First-principles data

KTaSe2 (P63/mmc) by GGA-PBEsol → volume 22.1 Å³/atom